Calculated properties

formula & symmetry & theory & remark & ΔE$_{mix}$ vs. Cmmm Sr$_{2}$Cu$_{3}$O$_{5}$ and Cmmm Ba$_{2}$Cu$_{3}$O$_{5}$ [meV atom⁻¹] \\
\hline
BaSrCu$_{3}$O$_{5}$ & Amm2 & r2SCAN-L & doubtful: it includes the strain energy of another functional's geometry & 12.68 \\